a mean-field microkinetic model on optB88-vdW//rev-vdW-DF2 (worse than guessing on published processes) predicts that plasma-free ALD of Rh on Rh(211) with (ethylcyclopentadienyl)(1,3-cyclohexadiene)Rh(I) dosed first and N$_2$H$_4$ second (doses: 10 Pa for 2 s then 100 Pa for 10 s, with 5 s purges, chd: 1,3-cyclohexadiene) (remark: this model missed its lab check; every site acts as a step edge in the model; the precursor already loosens a ligand as it lands; the model has no sink for the precursor's carbon, so any that stays limits growth; no growth of Rh, with solid C favoured; that may be false, as this functional puts deposition too far uphill) has a net Rh growth per cycle (100 °C) of 0.0060 atoms/nm² and a net Rh growth per cycle (200 °C) of 0.0089 atoms/nm².